Computed values

- beta-SiC, substitutional Mn on the Si site (MnSi), 3C polytype, charge 0, spin 3/2, about Cs symmetry, nucleus: Si with 4 C at 1.88 to 1.89 Å, 3.09 Å from the atom with the most spin, mean of 2 alike, the lower in isotropic coupling's size of 2 such: PBEsol on HSE06 geometries local spin population from Voronoi analysis 0.016 electrons
- monoclinic HfO₂ (P2₁/c, No. 14), W–vacancy complex (WHf–VO), charge -1, spin 3/2, on the O site with 3 Hf at a mean 2.08 Å, about C1 symmetry, nucleus: Hf with 7 O at 2.07 to 2.27 Å, 3.51 Å from the atom with the most spin: PBEsol on HSE06 geometries local spin population from Voronoi analysis 0.018 electrons